| crystal | case | method | remark | result |
|---|---|---|---|---|
| hydroxylated wurtzite ZnO(0001) bearing 5.6 bridging OH groups per nm² | reaction O-ZnCl* + H2O → O-Zn(OH)* + HCl (co-reactant's ligand exchange; following O-H* + ZnCl2 → O-ZnCl* + HCl; the grafted Zn is bonded to one O and one OH of the surface), 1.08 nm² cell | r2SCAN+rVV10 | the polar slab has an unscreened field; the reference surface relaxed to a lower form; the surface rearranged as it relaxed | top of the slab's occupied states referenced to vacuum before the step -5.41 eV; pre-reaction slab LUMO (vs. vacuum) -4.28 eV |
| SiC (4H polytype, (112̄0) face, H-covered) | reaction CH4(g) + H* → CH3* + H2(g) (exchange with a surface group; the two bonds swap partners) at a surface Si atom, 1.07 nm² cell | r2SCAN+rVV10 | its k-points omit Γ, so the gap may be too wide | top of the slab's occupied states referenced to vacuum before the step -5.60 eV; pre-reaction slab LUMO (vs. vacuum) -1.64 eV; top of the slab's occupied states referenced to vacuum after the step once any gaseous product has left -5.49 eV |
| bare α-Al2O3(1-102) | etch step (*Cl)2(*O)2AlCl → the surface without it + AlCl3(g) (AlCl3 leaving; once the site has reacted with 3 HCl), 1.22 nm² cell | r2SCAN+rVV10 | other bonds change too | top of the slab's occupied states relative to vacuum at the end of the step, with any evolved gas removed -6.29 eV; vacuum-referenced energy of the slab's lowest unoccupied state after reaction and desorption of any volatile product -1.58 eV; Δμ⊥ per cell (outward positive, post-step minus pre-step surface, any gas product gone) 0.70 e Å |
| bare monoclinic ZrO2(-111) | reaction SiH3(NiPr2) → SiH3* + NiPr2* (dissociative adsorption), 1.33 nm² cell | r2SCAN+rVV10 | - | top of the slab's occupied states referenced to vacuum before the step -6.88 eV; pre-reaction slab LUMO (vs. vacuum) -2.72 eV; change in the slab's outward dipole per supercell on going from the initial surface to the saddle point 0.14 e Å |
| β-Si₃N₄(0001) functionalized with 6.0 NH₂ and 6.0 NH per square nanometer | reaction Si-N-H* + BCl3 → Si-N-BCl2* + HCl (next cycle's ligand exchange; following N-H* + SiCl4 → N-SiCl3* + HCl and then N-SiCl3* + NH3 → N-SiCl2(NH2)* + HCl and then N-SiCl2(NH2)* + NH3 → N-SiCl(NH2)2* + HCl and then N-SiCl(NH2)2* + NH3 → N-Si(NH2)3* + HCl; the grafted Si is bonded to one NH of the surface), 1.50 nm² cell | r2SCAN+rVV10 | - | top of the slab's occupied states referenced to vacuum before the step -4.33 eV; pre-reaction slab LUMO (vs. vacuum) -0.69 eV; top of the slab's occupied states referenced to vacuum after the step once any gaseous product has left -5.01 eV; E_LUMO − E_vac of the slab after reaction, with any gaseous byproduct removed -1.13 eV |
| amorphous SiO₂ surface with 4.1 OH groups per square nanometer | reaction O-H* + O-InEt2* → (O)2InEt* + C2H6 (later ligand exchange; following O-H* + InEt3 → O-InEt2* + C2H6; the grafted In is bonded to one O and one OH of the surface), 1.45 nm² cell | r2SCAN+rVV10 | one patch of a glass that a learned potential made | top of the slab's occupied states referenced to vacuum before the step -6.17 eV; pre-reaction slab LUMO (vs. vacuum) -1.53 eV; top of the slab's occupied states referenced to vacuum after the step once any gaseous product has left -7.36 eV; E_LUMO − E_vac of the slab after reaction, with any gaseous byproduct removed -2.10 eV |
| hydroxylated monoclinic HfO2(001), with 7.6 bridging OH per nm² | reaction O-H* + O-InMe2* → (O)2InMe* + CH4 (later ligand exchange; following O-H* + InMe3 → O-InMe2* + CH4; the grafted In is bonded to two O of the surface), 1.06 nm² cell | r2SCAN+rVV10 | - | top of the slab's occupied states referenced to vacuum before the step -6.11 eV; pre-reaction slab LUMO (vs. vacuum) -2.23 eV; change in the slab's outward dipole per supercell on going from the initial surface to the saddle point 0.22 e Å |
| 2×1-reconstructed, hydrogen-passivated silicon (001) surface under −3.0% epitaxial strain | neutral Ga atom on Si's site, 2.22 nm² cell | r2SCAN+rVV10 | its k-points omit Γ, so the gap may be too wide | highest occupied state of the slab with Ga in the topmost atomic layer, with respect to vacuum -5.01 eV; LUS of the slab with Ga in the top atomic layer vs. E_vac -4.79 eV; highest occupied level of the slab with Ga in the second atomic layer, relative to vacuum -4.92 eV; lowest unoccupied level of the slab with Ga in the second atomic layer, relative to vacuum -4.81 eV |
| H-covered Si(110) with one adatom bound to each topmost Si | etch step (*Si)Si(OH)3 + HF(g) → *SiH + SiF(OH)3(g) (HF breaking the last Si-Si back bond; once the site has reacted with 2 H2O), 1.25 nm² cell | r2SCAN+rVV10 | its k-points omit Γ, so the gap may be too wide; may include the relief of strain in an etched pit | top of the slab's occupied states relative to vacuum at the end of the step, with any evolved gas removed -5.35 eV; vacuum-referenced energy of the slab's lowest unoccupied state after reaction and desorption of any volatile product -3.23 eV |
| Ge(100)-(2×1), with one H on each dimer atom | etch step (*Ge)2(*GeH)Ge(OH) + H2O(g) → (*Ge)2Ge(OH)2 + *GeH2 (H2O breaking the Ge-Ge dimer bond), 1.28 nm² cell | r2SCAN+rVV10 | its k-points omit Γ, so the gap may be too wide | highest occupied orbital energy of the initial slab on the absolute vacuum scale -4.93 eV; E_LUMO (slab, before reaction, vs. vacuum) -3.54 eV |
| Cl-decorated MoS₂ single layer, 8.6 Cl adatoms per nm² | 1.40 nm² cell | HSE06//r2SCAN+rVV10 | a rebuilt layer, which a real surface needn't reach; its electronic state is in doubt | slab VBM vs. vacuum -6.51 eV; slab EC relative to the vacuum level -6.06 eV |
| amorphous Si₂N₂O with 1.7 × 10¹⁴ NH₂/cm², 3.4 × 10¹⁴ OH/cm² and 3.4 × 10¹⁴ NH/cm² | etch step (*O)Si(OH)3 + H2O(g) → *OH + Si(OH)4(g) (H2O breaking the last Si-O back bond, with a neighbouring group of the surface as the proton's relay; once the site has reacted with 2 H2O), at the Si that starts bonded to O at 1.62, O at 1.63, O at 1.63 and O at 1.68 Å, whose 1.68 Å bond breaks, 1.18 nm² cell | r2SCAN+rVV10 | one patch of a glass that a learned potential made; one site of one small amorphous model; the surface is metastable, as it has a lower form | highest occupied orbital energy of the initial slab on the absolute vacuum scale -5.47 eV; E_LUMO (slab, before reaction, vs. vacuum) -1.11 eV |